Calculated properties

kesterite CZTS, substitutional Bi on the S site, 1 in every 16 substituted; r2SCAN+D3(BJ); substitution energy: 2.65 eV
WMo<sub>4</sub>S<sub>4</sub>Se<sub>6</sub>, substitutional Sb on the Se site (site 1 of 6) in a sheet, 1 in every 12 substituted; DFT (LDA) (remark: doubtful: it includes the strain energy of another functional's geometry); substitution energy: 2.12 eV
La4P3F [Cmmm], Se substituting for P (site 2 of 2), 1 in 12; hybrid DFT (HSE06) (remark: doubtful: the cells may differ in a second way, such as a distortion that only some of them made, so their differences needn't come from the stated change); substitution energy: -0.98 eV
rhombohedral Ca<sub>5</sub>Y<sub>3</sub>S<sub>8</sub> [#166], substitutional Hf on the Ca site (site 1 of 3), 1 in every 10 substituted; DFT (r2SCAN) (remark: doubtful); substitution energy: 2.80 eV
CsCl-type ruthenium monosilicide, substitutional Li on the Si site, 1 in every 16 substituted; DFT (LDA) (remark: doubtful: it includes the strain energy of another functional's geometry); substitution energy: -0.15 eV
tetragonal RbNaS [#129], substitutional Ag on the Na site, 1 in every 8 substituted; PET-OMat-S (machine-learned potential); substitution energy: 1.36 eV
beta-bismuth tantalate, substitutional Ru on the Bi site (site 2 of 2), 1 in every 4 substituted; MACE-MPA-0 (machine-learned potential); substitution energy: 3.41 eV
Zr2TiVC4 [R3m], W substituting for V, 1 in 4; r2SCAN+rVV10; substitution energy: 0.49 eV
ZrVI6 [P-31m], Br substituting for I, 1 in 18; r2SCAN+D3(BJ) (remark: not the ground state); substitution energy: -0.51 eV
tetragonal K<sub>2</sub>TiSnO<sub>6</sub> [#99], substitutional Pb on the Sn site, 1 in every 4 substituted; DFT (r2SCAN); substitution energy: 2.60 eV
La4PdAg3 [P4/mmm], Li substituting for Ag (14-fold site), 1 in 12; AM05 (remark: doubtful: it includes the strain energy of another functional's geometry); substitution energy: 0.57 eV
monoclinic CaV<sub>2</sub>O<sub>5</sub> [#11], substitutional Se on the O site (next to 3 V), 1 in every 20 substituted; DFT-PBEsol (remark: doubtful: it relaxed to a cell whose proportions differ from the given one's by over 8%); substitution energy: 4.70 eV